Simulation summary

| crystal | case | theory | remark | result |
|---|---|---|---|---|
| clean (111) surface of iridium | band of the torsion of CH3 bonded to N (mixed with the skeletal bend at Ti bonded to three Ir and three N; 5 modes per cell) at the reacting site after the step Ti(NMe2)4 → Ti(NMe2)3* + NMe2*, 1.0 nm² supercell | r2SCAN+rVV10 | not checked against measurements; the product may have lower forms | IR band intensity per simulation cell (electric field along the surface normal) 7.8 km/mol |
| OH/H-terminated AlN(10-10) (one OH on each surface Al, one H on each surface N) | band of the N-H stretch of weakly hydrogen-bonded NH bonded to three Al (2 modes per cell) at the reacting site before the step O-H* + MoO2Cl2 → O-MoO2Cl* + HCl, 0.9 nm² supercell | DFT-PBEsol | not checked against measurements | IR band intensity per simulation cell (electric field along the surface normal) 42 km/mol |
| (0001) face of beta-Si3N4 carrying 6.0 NH2 sites and 6.0 NH sites per nm² | band of the Si-N stretch of NH2 bonded to Si (mixed with the motion of the slab's own bonds; 2 modes per cell) at the reacting site after the step N-H* + RuCp2 → N-Ru(C5H5)* + CpH, 1.5 nm² supercell | HSE06-D3(BJ) | not checked against measurements; the product may have lower forms | IR band intensity per simulation cell (electric field along the surface normal) 9.4 km/mol |
| clean amorphous InGaZnO4 surface | band of the umbrella of CH3 bonded to Al (the lower in wavenumber of 2 such; one mode per cell) at the reacting site before the step AlMe2* → AlMe* + Me* (earlier: AlMe3 monomer dissociates at its bond to Me), 1.2 nm² supercell | r2SCAN+rVV10 | not checked against measurements; one small patch, and a learned potential made the glass | IR band intensity per simulation cell (electric field along the surface normal) 0.3 km/mol |
| α-cristobalite SiO2(101) with 4.9 single silanols per nm² | band of the O-H stretch of OH bonded to Hf (the 2nd highest in wavenumber of 3 such; one mode per cell) at the reacting site after the step O-Hf(C5H5)(OH)2* + H2O → O-Hf(OH)3* + CpH (earlier: HfCp(NMe2)3 binds at O-H and loses NMe2 as HNMe2, then H2O replaces the grafted group's NMe2 with OH, releasing HNMe2 (twice)), 1.6 nm² cell | DFT-PBEsol | not checked against measurements; the product may have lower forms | IR band intensity per simulation cell (electric field along the surface normal) 13 km/mol |
| p(2×2) buckled-dimer reconstruction of clean Si(100) | band of the umbrella of CH3 bonded to N (mixed with the antisymmetric deformation of CH3 bonded to N; 6 modes per cell) at the reacting site after the step HfCp(NMe2)3 → Hf(C5H5)(NMe2)2* + NMe2*, 1.2 nm² supercell | DFT-PBEsol | not checked against measurements; the product may have lower forms; rough, from few k-points | sum of the two in-plane components of the infrared intensity per cell 170 km/mol |
| hydroxylated m-HfO2(-111) with 2.3 terminal and 2.3 bridging OH groups per nm² | band of the O-H stretch of OH bonded to two Hf (one mode per cell) at the reacting site after the step O-MoF5* + H2O → O-MoF4(OH)* + HF (earlier: MoF6 binds at O-H and loses F as HF), 1.3 nm² supercell | r2SCAN+rVV10 | not checked against measurements; other bonds also changed, which the equation doesn't show; the product may have lower forms | IR band intensity per simulation cell (electric field along the surface normal) 20 km/mol |
| clean (0001) surface of ruthenium | band of the skeletal bend at C bonded to O, Ru and W (mixed with the skeletal bend at W bonded to four C and four Ru; the lower in wavenumber of 2 such; one mode per cell) at the reacting site after the step W(CO)5* → W(CO)4* + CO* (earlier: W(CO)6 dissociates at its bond to CO), 1.0 nm² supercell | DFT-PBEsol | not checked against measurements; the product may have lower forms | IR band intensity per simulation cell (electric field along the surface normal) 0.0 km/mol |
| half a monolayer of O in threefold-hollow sites on Mo(110), 2×1 | band of the symmetric N-H stretch of weakly hydrogen-bonded NH2 bonded to two Mo (one mode per cell) at the reacting site after the step NH3 → NH2* + H* (NH3 dissociates at a bond to H), 1.1 nm² supercell | DFT-PBEsol | not checked against measurements; the product may have lower forms | IR band intensity per simulation cell (electric field along the surface normal) 6.0 km/mol |
| hydroxylated α-Al2O3(0001) (15.3 bridging OH/nm²) | band of the Hf-O stretch of OH bonded to Hf (mixed with the motion of the slab's own bonds; 3 modes per cell) at the reacting site before the step O-H* + O-Hf(OH)3* → (O)2Hf(OH)2* + H2O (earlier: HfCl4 binds at O-H and loses Cl as HCl, then H2O replaces the grafted group's Cl with OH, releasing HCl (three times)), 1.4 nm² supercell | DFT-PBEsol | not checked against measurements; less sure, as it couples to atoms that were held | IR band intensity per simulation cell (electric field along the surface normal) 23 km/mol |
| pristine Ge(001)(2×1) | band of the bend of GeH bonded to B and two Ge (mixed with the Ge-B stretch of BH2 bonded to two Ge; skeletal bend at GeH bonded to B and two Ge; the lower in wavenumber of 2 such; one mode per cell) at the reacting site after the step BH3(g) → BH2* + H* (at the two atoms of one dimer (bare Ge and bare Ge)), 2.6 nm² supercell | DFT-PBEsol | not checked against measurements; other bonds also changed, which the equation doesn't show; the product may have lower forms; rough, from few k-points | sum of the two in-plane components of the infrared intensity per cell 24 km/mol |